Calculated properties

Within DFT (LDA), the (0001) surface of Au6GeBi2 [P-3m1] (12.3 Å film) (remark: doubtful: it includes the strain energy of another functional's geometry) is found to have a surface energy of 0.9 J/m2.
Within BLYP, an Au5Sc(0 1 0) slab [No. 12] (8.1 Å thin film) (remark: doubtful: it includes the strain energy of another functional's geometry) is found to have a surface energy of 0.5 J/m2.
Within DFT (LDA), the (0001) surface of CsMo3S3 [P63/m] (4.4 Å film) (remark: doubtful: it includes the strain energy of another functional's geometry) is found to have a surface energy of 1.1 J/m2.
an Al2Pd5La(1 0 0) slab [No. 139] (10.4 Å thin film) was studied in HSEsol (remark: doubtful: it includes the strain energy of another functional's geometry), where its surface energy equals 1.6 J/m2.
Within DFT-PBEsol, a Co3Fe5(1 0 0) slab [No. 139] (5.9 Å thin film) is found to have a surface energy of 2.8 J/m2.
The (1 0 0) facet of FeSO4 (iron(II) sulfate) [No. 31] (8.9 Å thin film) was studied in DFT-r2SCAN (remark: not the ground state), where its surface energy equals 0.5 J/m2.
Within DFT-HSE06, an Y5LaAs6(0 1 0) slab [No. 12] (18.5 Å thin film) (remark: doubtful: it includes the strain energy of another functional's geometry) is found to have a surface energy of 1.5 J/m2.
an In2ScN3(10-10) slab [No. 164] (5.6 Å thin film) was studied in r²SCAN+D3(BJ)-ATM, where its surface energy equals 2.9 J/m2.
Within N12, an Y4AsTe3(1 0 0) slab [No. 139] (6.0 Å thin film) (remark: doubtful: it includes the strain energy of another functional's geometry) is found to have a surface energy of 0.3 J/m2.
Within DFT-HSE06, a Sn5AuP4(1 0 0) slab [No. 139] (7.8 Å thin film) (remark: doubtful: it includes the strain energy of another functional's geometry) is found to have a surface energy of 0.5 J/m2.
Within DFT-HSE06, a Sn3AgNi3(0 1 0) slab [No. 8] (8.2 Å thin film) (remark: doubtful: it includes the strain energy of another functional's geometry) is found to have a surface energy of 1.0 J/m2.
a ZnTlCl3(0 0 1) slab [No. 12] (9.7 Å thin film) was studied in DFT-PBEsol, where its surface energy equals 0.1 J/m2.
Within DFT-PBEsol, an Al3InPAs3(11-20) slab [No. 160] (4.1 Å thin film) is found to have a surface energy of 0.6 J/m2.
a Ga2Ni2Sr(1 0 0) slab [No. 129] (8.4 Å thin film) was studied in OFR2 (remark: doubtful: it includes the strain energy of another functional's geometry), where its surface energy equals 1.1 J/m2.
Within rMS-RPBEl, the (010) surface of HfNb2B4 [Immm] (8.3 Å film) (remark: doubtful: it includes the strain energy of another functional's geometry) is found to have a surface energy of 3.9 J/m2.
Within DFT-r2SCAN, an Al3Ag4(11-20) slab [No. 160] (5.8 Å thin film) is found to have a surface energy of 1.0 J/m2.